Calculated properties

Compound & System & Method & Remark & log10 of the desorption rate constant in s⁻¹ at 200 °C & log10 of the desorption rate constant in s⁻¹ at 300 °C & log10 of the desorption rate constant in s⁻¹ at 400 °C \\
\hline
PF$_3$ adsorbed on the Co/Si-terminated CoSi$_2$(110) surface & - & detailed balance with unit sticking on optB88-vdW//rev-vdW-DF2 & the same calculation in rev-vdW-DF2 missed its lab check on binding energies & 1.9 & 4.4 & 6.2 \\
surface-bound SiBr$_3$N(CH$_3$)$_2$ on silicon-terminated Mo$_5$Si$_3$(110) & - & detailed balance with unit sticking on r²SCAN+rVV10//rev-vdW-DF2 & the same calculation in rev-vdW-DF2 missed its lab check on binding energies & 11.3 & 12.4 & 13.2 \\
H$_2$ on Mo(321) & - & detailed balance with unit sticking on r²SCAN+rVV10//rev-vdW-DF2 & the same calculation in rev-vdW-DF2 missed its lab check on binding energies & 8.9 & 9.9 & 10.5 \\
Zn(C2H5)(acac) adsorbed on Rh(111) & acac: acetylacetonate & detailed balance with unit sticking on rev-vdW-DF2 & this method missed its lab check on binding energies & -5.2 & -0.8 & 2.2 \\
AlF on Ir(111) & - & detailed balance with unit sticking on rev-vdW-DF2 & this method missed its lab check on binding energies & -19.5 & -13.3 & -9.1 \\
surface-bound CH$_3$CCH on silicon-terminated TaSi$_2$(10$\bar{1}$2) & - & detailed balance with unit sticking on rev-vdW-DF2 & this method missed its lab check on binding energies & -8.1 & -3.6 & -0.5 \\
AlClF2 adsorbed on Al/Ni-terminated NiAl(110) & - & detailed balance with unit sticking on RPBE//rev-vdW-DF2 & the same calculation in rev-vdW-DF2 missed its lab check on binding energies & 5.7 & 7.6 & 9.0 \\
WO$_2$F adspecies on the Si termination of tetragonal WSi$_2$(112) & - & detailed balance with unit sticking on rev-vdW-DF2 & this method missed its lab check on binding energies & -29.4 & -21.0 & -15.1 \\
AlCl3/γ-TiAl(110) (Al-terminated) & - & detailed balance with unit sticking on rev-vdW-DF2 & this method missed its lab check on binding energies & -4.1 & -0.6 & 1.9 \\
Ni(dmap)2 adsorbed on Si-terminated NiSi2(111) & dmap: 1-dimethylamino-2-propoxide & detailed balance with unit sticking on optB88-vdW//rev-vdW-DF2 & the same calculation in rev-vdW-DF2 missed its lab check on binding energies & 1.5 & 4.4 & 6.4 \\
c-C(CHCH$_3$)CHCHCHCH on NiSi(111) with mixed Ni/Si termination & - & detailed balance with unit sticking on optB88-vdW//rev-vdW-DF2 & the same calculation in rev-vdW-DF2 missed its lab check on binding energies & -5.5 & -1.3 & 1.7 \\
surface-bound CH$_3$CCH on aluminum-terminated Al$_3$Ti(110) & - & detailed balance with unit sticking on RPBE//rev-vdW-DF2 & the same calculation in rev-vdW-DF2 missed its lab check on binding energies & 6.5 & 8.4 & 9.7 \\
HCN adsorbed on the Si-terminated TiSi(210) surface (b < c < a) & - & detailed balance with unit sticking on r²SCAN+rVV10//rev-vdW-DF2 & the same calculation in rev-vdW-DF2 missed its lab check on binding energies & -2.9 & 0.6 & 3.0 \\
SiHF$_3$ surface species on C54-TiSi$_2$(131) with Si and Ti in the outermost layer (axis lengths a < b < c) & - & detailed balance with unit sticking on optB88-vdW//rev-vdW-DF2 & the same calculation in rev-vdW-DF2 missed its lab check on binding energies; some starts fell apart, so it may be short-lived & 2.9 & 5.2 & 6.8 \\
SiBr3Cl adsorbed on Si-terminated ZrSi2(021) (axes c < a < b) & - & detailed balance with unit sticking on optB88-vdW//rev-vdW-DF2 & the same calculation in rev-vdW-DF2 missed its lab check on binding energies & 11.2 & 12.1 & 12.7 \\
cyclo[CH(SiCl$_3$)CHCHCHCH] on Ru/Si-terminated RuSi(110) in the CsCl structure type & - & detailed balance with unit sticking on rev-vdW-DF2 & this method missed its lab check on binding energies & 4.4 & 6.9 & 8.7 \\